Computed values

Compound & System & Functional & Remark & Result \\
\hline
amorphous SiO2 & reaction Si-O + HCl → Si-Cl + H-O of one molecule with one Si-O bond, at one 1.63 Å bond picked for a low transition state, with the attacked Si bonded to 4 O, and the leaving O to 2 Si at an angle of 122° to the bond & r2SCAN+rVV10 & this method missed its lab check on reaction energies; a learned potential made the glass & free energy of reaction (each gas at 1 bar, 25 °C) 0.91 eV; free energy of reaction (each gas at 1 bar, 400 °C) 1.44 eV; free energy of reaction (each gas at 1 bar, 900 °C) 2.11 eV \\
monoclinic (P21/c) ZrO2 with Y on 6.25% of the cation sites and compensating vacancies on 1.56% of the O sites & clamped to the polar phase's (001) plane at -1% biaxial strain, in its own lowest orientation, one quasi-random Zr30Y2O63 cell & HSE06 on r2SCAN+rVV10 geometries & not checked against measurements & energy relative to the polar Pca21 film -39.1 meV per formula unit \\
a-InGaZnO$_{4}$ & O atom (bonded to 1 In and 2 Ga; 3.45 Å from the defect) at an O vacancy (charge +2; the missing O was bonded to 2 In and 1 Ga; nearest metals In at 2.3 Å, In at 2.5 Å, Ga at 3.0 Å, In at 3.2 Å and Ga at 3.4 Å) & LAK on r2SCAN geometries & such values missed their lab check; a learned potential made the glass & quadrupole coupling C_Q of ¹⁷O 3.93 MHz \\
Mo/GaSe monolayer with one upper-face Se monovacancy (one Mo atom, no substrate) & - & r2SCAN+rVV10 & this method missed its lab check; the top is a crossing of two electronic states & energy relative to the free atom (at the transition state for passing through) -0.83 eV; energy relative to bulk Mo (at the transition state for passing through) 5.16 eV; energy relative to an adatom on the pristine sheet (at the transition state for passing through) -0.18 eV \\
ferroelectric orthorhombic (Pca2_1) Hf$_{0.5}$Zr$_{0.5}$O$_{2}$(001) sandwiched between short-circuited Rh(001) electrodes & t$_{FE}$ = 8 cation layers, ordered alloy, Rh (FCC) strained to match the FE, single domain, abrupt metal/FE interfaces, P = 0 for cubic fluorite & LDA on r2SCAN+rVV10 geometries & not checked against measurements; the electrode is strained by up to 6.2%; an electrode reconstructed & out-of-plane electric field in the film (negative if it opposes the polarization) 2.1 MV/cm \\
NO adsorbed on Mo(321) & - & optB88-vdW//rev-vdW-DF2 & the same calculation in rev-vdW-DF2 missed its lab check on binding energies; some starts fell apart, so it may be short-lived & harmonic free energy of adsorption at 10 Pa (200 °C) -2.33 eV; harmonic free energy of adsorption at 10 Pa (300 °C) -2.08 eV; harmonic free energy of adsorption at 10 Pa (400 °C) -1.82 eV \\
initially bare anatase TiO2(101), after replacing 3.4 O per nm² by 2 Cl each & reaction O(surface) + Cl2(g) → 2 Cl(surface) + 1/2 O2(g), 1.16 nm² cell & RPBE//r2SCAN+rVV10 & not checked against measurements & mean reaction energy (from zero up to this coverage) 0.37 eV \\
dissociative (e,2e) ionization of gas-phase Ir(NH$_{2}$) to Ir⁺ and neutral NH$_{2}$ & - & PBE0-D3(BJ)//ωB97X-D3(BJ) & not checked against measurements; a ground state's spin is unsure & thermochemical threshold energy at 0 K 11.89 eV \\
4H-silicon carbide & Be at the C position, at the k site of C, total magnetic moment 3 μ_B for q = +1 and 2 μ_B for q = 0 & r²SCAN & one charge is never the lowest (negative U); the same atoms are lower as another defect; the spin is unsure & mass-weighted displacement ΔQ between the charge states (+1/0) 1.10 amu^½ Å; largest displacement of an atom between the charge states (+1/0) 0.12 Å \\
isolated neutral Ga–Lu atom pair & lowest-energy state found, with respect to the isolated atoms & scalar-relativistic Hartree-Fock & not checked against measurements & interaction energy (2.4 Å apart) -0.302 eV \\
periclase (magnesium oxide) & C at the O position, charge -1, spin 1/2, about D3d symmetry, nucleus: O with 6 Mg at 2.10 to 2.11 Å, 5.95 Å from the atom with the most spin, mean of 6 alike & r2SCAN on HSE06 geometries & in a test radical the isotropic part was over 25% off the all-electron value & isotropic ¹⁷O hyperfine coupling a -0.53 MHz; axial ¹⁷O hyperfine coupling b (A∥ = a + 2b) -0.21 MHz \\
iridium interstitial in methylated silica glass (SiCOH) with two methyls per three silicon atoms & E$_{F}$ = E$_{g}$/2 above the VBM & DD-PBE0 on r2SCAN geometries & not checked against measurements; the glass is a bond-switching model & most stable charge state 1 e \\